First-principles data

1. aqueous conversion of [In(C3H3O4)(H2O)5]²⁺ (octahedral, singlet, ligand bound by 1 carboxyl O, protonated at carboxyl O) to [In(C3H3O4)(H2O)5]²⁺ (pentagonal bipyramidal, singlet, ligand bound by 2 carboxyl O, protonated at carboxyl O), ligand, in any protonation state: malonate: r²SCAN-D4/SMD//B3LYP-D4 with no outer waters (remark: not checked against measurements) standard Gibbs free energy change at 25 °C 7.2 kJ mol⁻¹
2. aqueous conversion of [Ce(C3H2O4)(OH)(H2O)6] (dodecahedral, doublet, ligand bound by 1 carboxyl O) to [Ce(C3H2O4)(OH)(H2O)4] (capped octahedral, doublet, ligand bound by 2 carboxyl O), balanced by liquid water; ligand, in any protonation state: malonate: LC-ωPBE-D3(BJ)/SMD//B3LYP-D4 with no outer waters (remark: not checked against measurements) standard Gibbs free energy change at 25 °C -22.2 kJ mol⁻¹
3. aqueous conversion of [Zr(C3H4O3)(OH)2(H2O)3] (distorted pentagonal bipyramidal, singlet, ligand bound by 1 alcohol O and 1 carboxyl O) to [Zr(C3H5O3)(OH)3(H2O)] (octahedral, singlet, ligand bound by 1 alcohol OH and 1 carboxyl O, protonated at coordinated alcohol O), balanced by liquid water; ligand, in any protonation state: L-lactate: PBE0-D3(BJ)/SMD//B3LYP-D4 with no outer waters (remark: not checked against measurements) standard Gibbs free energy change at 25 °C -18.4 kJ mol⁻¹
4. aqueous conversion of [Sb(H3SiO4)(OH)2(H2O)] (seesaw, singlet, ligand bound by 1 O, protonated at O ×3) to [Sb(H3SiO4)(OH)2] (trigonal pyramidal, singlet, ligand bound by 1 O, protonated at O ×3), balanced by liquid water; ligand, in any protonation state: silicate: ωB97M-V/SMD//B3LYP-D4 with 12 explicit outer waters and a learned potential's vibrations (remark: not checked against measurements; unsure by about 10 kJ/mol) standard Gibbs free energy change at 25 °C 4.0 kJ mol⁻¹
5. aqueous conversion of [Co(C3H6NO2)(H2O)4]⁺ (octahedral, quartet, ligand bound by 1 amine N and 1 carboxyl O) to [Co(C3H6NO2)(H2O)3]⁺ (trigonal bipyramidal, quartet, ligand bound by 1 amine N and 1 carboxyl O), balanced by liquid water; ligand, in any protonation state: β-alaninate: LC-ωPBE-D3(BJ)/SMD//B3LYP-D4 with no outer waters (remark: not checked against measurements) standard Gibbs free energy change at 25 °C 10.9 kJ mol⁻¹
6. aqueous conversion of [CeF5(H2O)2]⁻ (pentagonal bipyramidal, singlet) to [CeF5(H2O)]⁻ (octahedral, singlet), balanced with H2O(l): r²SCAN-D4/SMD//B3LYP-D4 with no outer waters (remark: not checked against measurements) standard Gibbs free energy change at 25 °C -6.8 kJ mol⁻¹
7. aqueous conversion of [Hg(NH3)(OH)(H2O)2]⁺ (distorted seesaw, singlet) to [Hg(NH3)(OH)]⁺ (linear, singlet), balanced with H2O(l): LC-ωPBE-D3(BJ)/SMD//B3LYP-D4 with no outer waters (remark: not checked against measurements) standard Gibbs free energy change at 25 °C -13.0 kJ mol⁻¹
8. aqueous conversion of [Fe(H3SiO4)2(H2O)4]⁺ (octahedral, sextet, ligand bound by 2 O, protonated at O ×6) to [Fe(H3SiO4)2(H2O)3]⁺ (trigonal bipyramidal, sextet, ligand bound by 2 O, protonated at O ×6), balanced by liquid water; ligand, in any protonation state: silicate: ωB97M-V/SMD//B3LYP-D4 with no outer waters (remark: not checked against measurements) standard Gibbs free energy change at 25 °C 6.2 kJ mol⁻¹
9. aqueous conversion of [Ni(C6H4O2)(OH)(H2O)3]⁻ (octahedral, triplet, ligand bound by 2 phenolic O) to [Ni(C6H4O2)(OH)(H2O)]⁻ (tetrahedral, triplet, ligand bound by 2 phenolic O), balanced by liquid water; ligand, in any protonation state: catecholate: r²SCAN-D4/SMD//B3LYP-D4 with no outer waters (remark: not checked against measurements) standard Gibbs free energy change at 25 °C 14.3 kJ mol⁻¹
10. the aqueous conversion of [Cu(C3H3NS)(H2O)5]²⁺ (octahedral, doublet, ligand bound by 1 ring N) to [Cu(C3H3NS)(H2O)4]²⁺ (square pyramidal, doublet, ligand bound by 1 ring N), balanced by liquid water; ligand, in any protonation state: thiazole: r²SCAN-D4/SMD//B3LYP-D4 with no outer waters (remark: not checked against measurements) standard Gibbs free energy change at 25 °C 1.6 kJ mol⁻¹
11. aqueous conversion of [Hf(HO2)2(O2)(OH)2]²⁻ (distorted pentagonal bipyramidal, singlet, ligand bound by 4 O and 1 OH, protonated at O and coordinated O) to [Hf(HO2)3(OH)3]²⁻ (pentagonal bipyramidal, singlet, ligand bound by 3 O and 1 OH, protonated at O ×2 and coordinated O), balanced by liquid water; ligand, in any protonation state: peroxide: ωB97M-V/SMD//B3LYP-D4 with no outer waters (remark: not checked against measurements) standard Gibbs free energy change at 25 °C 13.5 kJ mol⁻¹
12. aqueous conversion of [Zn(C3H10N2)(H2O)4]²⁺ (octahedral, singlet, ligand bound by 2 amine N) to [Zn(C3H10N2)(H2O)3]²⁺ (trigonal bipyramidal, singlet, ligand bound by 2 amine N), balanced by liquid water; ligand, in any protonation state: 1,3-diaminopropane: ωB97M-V/SMD//B3LYP-D4 with no outer waters (remark: not checked against measurements) standard Gibbs free energy change at 25 °C 1.2 kJ mol⁻¹